Computed values

adsorbed CC(CF3)O on Ir(100) by rev-vdW-DF2 (remark: this method missed its lab check) -> ΔE_form (ref. CH4(g), H2O(g), HF(g), H2(g)) 4.93 eV
CCH2CHCHCCHCHCH ring adsorbed on Rh(100) by r2SCAN+rVV10//rev-vdW-DF2 (remark: the same calculation in rev-vdW-DF2 missed its lab check) -> formation energy relative to CH4(g) and H2(g) 7.68 eV
self-trapped holes (a peroxide at charge +2) in amorphous InGaZnO4 of low density (5.53 g/cm³), on atoms within a few Å of an O site at the top of the valence band, originally bonded to Ga at 1.95 Å, Zn at 1.97 Å, Zn at 2.04 Å, Zn at 2.08 Å, Fermi level at the conduction band minimum, against the perfect film by HISS (remark: a learned potential made the glass; not checked against measurements, and a related check on crystals missed; one site in one model) -> energy of formation for charge state +2 3.51 eV
CH2C(O)CHCCH adsorbed on Al/Ru-terminated RuAl(110) by rev-vdW-DF2 (remark: this method missed its lab check) -> energy of formation from CH4(g), H2O(g) and H2(g) 4.78 eV
incoming Al atom adsorbed on Mo(110) with 14.3 Al per nm² already on the surface, 1.75 nm² cell by optB88-vdW//rev-vdW-DF2 (remark: the same calculation in rev-vdW-DF2 missed its lab check on clean surfaces) -> E_form relative to bulk Al -0.07 eV
AlH(CH3) on Al/Rh-terminated RhAl(110) with 3.0 preadsorbed PF3 per nm², 1.01 nm² cell by optB88-vdW//rev-vdW-DF2 (remark: the same calculation in rev-vdW-DF2 missed its lab check on clean surfaces; a bond is so stretched that an adsorbate may be little more than its pieces) -> ΔE_form with Al(s) and CH4(g) as reference states -1.35 eV, change in adsorbate binding energy from the clean surface (positive = weakened, negative = strengthened) 0.04 eV
SiH3SiH2SiH2* on CsCl-structured RuSi(110), Ru/Si-terminated, precovered with 12.3 O nm⁻², 0.97 nm² cell by RPBE//rev-vdW-DF2 (remark: the same calculation in rev-vdW-DF2 missed its lab check on clean surfaces; the surface itself rearranges; the layer rearranges into a lower form than its reference; the search may have missed a lower arrangement of the layer; may include a further rebuilding of the surface) -> formation energy relative to SiH4(g) and H2(g) 0.89 eV